{"formula": "diamond cubic Si", "sg": "Fd-3m", "case": "interstitial Mn, charge +2, spin 5/2, about Td symmetry, nucleus: Si with 4 Si at 2.35 to 2.36 Å, 5.96 Å from the atom with the most spin, mean of 12 alike", "xc": "r2SCAN on HSE06 geometries", "local spin population from Voronoi analysis [electrons]": 0.007}
{"formula": "4H-SiC", "case": "substitutional W on the Si site, 4H polytype, charge +1, spin 1/2, on the quasi-cubic site of Si, about Cs symmetry, nucleus: Si with 4 C at 1.87 to 1.91 Å, 3.06 Å from the atom with the most spin, mean of 2 alike", "xc": "PBEsol on HSE06 geometries", "local spin population from Voronoi analysis [electrons]": 0.008}
{"formula": "monoclinic HfO₂", "case": "vacancy–vacancy defect pair (Vac_O–Vac_O), charge -3, spin 1/2, on the O site with 4 Hf at a mean 2.20 Å and the O site with 4 Hf at a mean 2.20 Å, about Ci symmetry, nucleus: Hf with 7 O at 2.06 to 2.26 Å, 3.37 Å from the atom with the most spin, mean of 2 alike", "xc": "r2SCAN on HSE06 geometries", "local spin population from Voronoi analysis [electrons]": 0.004}